Computed values

When CoPdF6 (R-3) is calculated with r2SCAN+U, the largest phonon frequency in the Brillouin zone is 624 cm⁻¹, the frequency of the uppermost LO branch as q → 0 is 614 cm⁻¹, the mean phonon frequency is 304 cm⁻¹, the Debye temperature θ_D from the average phonon frequency is 583 K, the largest gap in the phonon spectrum is 120 cm⁻¹ and the vibrational energy at 0 K is 56.5 meV per atom.
We ran DFT (r2SCAN) on Sc3P (Pnma, no. 62) and found that its largest phonon frequency in the Brillouin zone is 334 cm⁻¹, its mean phonon frequency is 203 cm⁻¹, its Debye temperature θ_D from the average phonon frequency is 390 K, its largest gap in the phonon spectrum is 25 cm⁻¹, its vibrational energy at 0 K is 37.8 meV per atom and its heat capacity per unit mass at constant volume and 298 K is 0.552 kJ/(kg K).
When Cu2Mg2Ca3P4 (P-3m1, no. 164) is calculated with DFT (r2SCAN), the largest phonon frequency in the Brillouin zone is 396 cm⁻¹, the frequency of the uppermost LO branch as q → 0 is 389 cm⁻¹, the mean phonon frequency is 213 cm⁻¹, the Debye temperature θ_D from the average phonon frequency is 408 K, the largest gap in the phonon spectrum is 0 cm⁻¹ and the vibrational energy at 0 K is 39.5 meV per atom.
We ran DFT (r2SCAN) on NiBiIO6 (P-31c, no. 163) and found that its largest phonon frequency in the Brillouin zone is 715 cm⁻¹, its mean phonon frequency is 351 cm⁻¹, its Debye temperature θ_D from the average phonon frequency is 674 K, its largest gap in the phonon spectrum is 24 cm⁻¹, its vibrational energy at 0 K is 65.3 meV per atom and its heat capacity per unit mass at constant volume and 298 K is 0.351 kJ/(kg K).